Simulation summary

r²SCAN+U gives FeGaAlRhO₆ in No. 156 a density of 5.73 g/cm³ and an energy above competing phases of 79 meV/atom.
r2SCAN meta-GGA predicts that SrAgAl in P-6m2 has a density of 4.60 g/cm³, an energy above competing phases of 53 meV/atom, a cohesive energy of 3.00 eV/atom and a states at Fermi level of 0.60 per eV per atom.
r²SCAN+rVV10 gives Zn3SnO in Pm-3m a density of 7.12 g/cm³, an energy above competing phases of 497 meV/atom, a cohesive energy of 2.44 eV/atom and a states at Fermi level of 0.33 per eV per atom.
r2SCAN meta-GGA gives Li₂BeGeO₄ in No. 82 a density of 3.56 g/cm³, an energy above competing phases of 18 meV/atom and a cohesive energy of 5.13 eV/atom.
r2SCAN meta-GGA predicts that CoPd₃S in No. 167 has a density of 9.65 g/cm³, an energy above competing phases of 95 meV/atom, a cohesive energy of 4.12 eV/atom and a states at Fermi level of 0.45 per eV per atom.
r2SCAN meta-GGA gives Eu₃Cu₂Se₄ in No. 12 a density of 6.71 g/cm³, an energy above competing phases of 98 meV/atom, a cohesive energy of 4.25 eV/atom and a states at Fermi level of 0.16 per eV per atom.
r2SCAN meta-GGA predicts that MgHfZn2 in R3m has a density of 7.91 g/cm³, an energy above competing phases of 56 meV/atom, a cohesive energy of 2.91 eV/atom and a states at Fermi level of 0.40 per eV per atom.
r2SCAN meta-GGA gives VCrRu₂ in No. 225 a density of 9.44 g/cm³, an energy above competing phases of 81 meV/atom, a cohesive energy of 5.30 eV/atom and a states at Fermi level of 0.93 per eV per atom.
r2SCAN meta-GGA gives Mn₂GaSi in No. 99 a density of 6.24 g/cm³, an energy above competing phases of 109 meV/atom, a cohesive energy of 3.69 eV/atom and a states at Fermi level of 0.37 per eV per atom.
r2SCAN meta-GGA predicts that Ru₃Ge₂ in No. 11 has a density of 10.89 g/cm³, an energy above competing phases of 69 meV/atom, a cohesive energy of 5.48 eV/atom and a states at Fermi level of 0.36 per eV per atom.
r2SCAN meta-GGA gives NdRh₂Ge₂ in No. 139 a density of 9.10 g/cm³, an energy above competing phases of -64 meV/atom and a states at Fermi level of 0.54 per eV per atom.
r²SCAN+rVV10 predicts that BaMg₃Cd₂Bi₄ in No. 164 has a density of 6.82 g/cm³, an energy above competing phases of 40 meV/atom, a cohesive energy of 2.46 eV/atom and a states at Fermi level of 0.09 per eV per atom.
r2SCAN meta-GGA predicts that K₃LiSiO₄ in No. 14 has a density of 2.63 g/cm³, an energy above competing phases of -14 meV/atom and a cohesive energy of 4.57 eV/atom.
r2SCAN meta-GGA predicts that Sb(TeO3)I in R32 has a density of 4.79 g/cm³ and a cohesive energy of 3.43 eV/atom.
r2SCAN meta-GGA gives Na₂BeO₂ in No. 72 a density of 2.85 g/cm³, an energy above competing phases of -12 meV/atom and a cohesive energy of 4.40 eV/atom.
r2SCAN meta-GGA predicts that LaGaAl in No. 187 has a density of 5.29 g/cm³, an energy above competing phases of -8 meV/atom, a cohesive energy of 4.15 eV/atom and a states at Fermi level of 0.50 per eV per atom.
r²SCAN+rVV10 predicts that AlGeBi in No. 6 has a density of 6.80 g/cm³, an energy above competing phases of 59 meV/atom, a cohesive energy of 3.39 eV/atom and a states at Fermi level of 0.21 per eV per atom.
r2SCAN meta-GGA predicts that SrV2O4Se2 in P4mm has a density of 4.96 g/cm³, an energy above competing phases of 211 meV/atom, a cohesive energy of 5.16 eV/atom and a states at Fermi level of 0.49 per eV per atom.
r2SCAN meta-GGA predicts that La2Co4Cu5Ag in C2/m has a density of 8.24 g/cm³, an energy above competing phases of 76 meV/atom, a cohesive energy of 4.14 eV/atom and a states at Fermi level of 0.56 per eV per atom.
r²SCAN+rVV10 predicts that Y2BiO5 in P21/c has a density of 6.75 g/cm³, an energy above competing phases of 31 meV/atom and a cohesive energy of 6.09 eV/atom.
r2SCAN meta-GGA gives BaAu₃GaS₄ in No. 61 a density of 6.57 g/cm³, an energy above competing phases of 6 meV/atom and a cohesive energy of 3.88 eV/atom.
r2SCAN meta-GGA gives Ru₃In₂Sn₅ in No. 217 (nonmagnetic calculation) a density of 9.01 g/cm³, a cohesive energy of 4.10 eV/atom and a states at Fermi level of 0.545 per eV per atom.
r2SCAN meta-GGA gives Fe₂Ru₃Ga in No. 164 a density of 10.20 g/cm³, an energy above competing phases of 12 meV/atom, a cohesive energy of 5.31 eV/atom and a states at Fermi level of 0.75 per eV per atom.
r²SCAN+rVV10 predicts that PdGaS₃ in No. 12 has a density of 4.11 g/cm³, an energy above competing phases of 65 meV/atom and a cohesive energy of 3.88 eV/atom.